LuScS2 (space group P4/mmm) / optB88-vdW / density of states within about 0.4 eV of the Fermi level: 0.498 states/eV per atom / energy of mixing from ScS and LuS in the Fm-3m structure: 3.641 meV/atom